First-principles data

Formula, Symmetry, System, Functional, Remark, Formation enthalpy [eV]
VW₄CN₄, No. 156, "neutral N-on-C antisite (N_C), 40-atom cell, chemical potentials of the pure elements", hybrid DFT (HSE06), doubtful: it includes the strain energy of another functional's geometry, 0.3
ZrRu₆P₄, No. 187, "neutral Ru vacancy (VRu) (4-fold site), 33-atom cell, chemical potentials of the pure elements", MACE-MPA-0 (machine-learned potential), -, 1.2
ZrSe₂Br₂, No. 12, "neutral Se interstitial (Seᵢ), 30-atom cell, chemical potentials of the pure elements", AM05, doubtful: it includes the strain energy of another functional's geometry, 1.0
NiRh₂Al₃, No. 164, "neutral Al vacancy (VAl) (8-fold site), 36-atom cell, chemical potentials of the pure elements", SevenNet-0 (machine-learned potential), -, 2.1
Ta₅W₃, No. 123, "neutral Ta vacancy (VTa) (site 1 of 3), Ta-rich environment, 32 atoms per supercell", PET-OMat-S (machine-learned potential), -, 5.1
Cu2Cr3SbSe8, R-3m, "neutral Se vacancy (next to 3 Cr and 1 Cu), 28-atom cell, from the pure elements", r2SCAN+rVV10, doubtful: it includes the strain energy of another functional's geometry, 2.6
Ti₅VC₃N₃, No. 6, "neutral C vacancy (Vac_C) (next to 5 Ti and 1 V), 24-atom cell, chemical potentials of the pure elements", OFR2, doubtful: it includes the strain energy of another functional's geometry, 1.2
InAl2PSb2, P3m1, "neutral Al-on-Sb antisite (next to 1 Al and 3 In), 54-atom cell, from the pure elements", optB86b-vdW, doubtful: it includes the strain energy of another functional's geometry, 0.9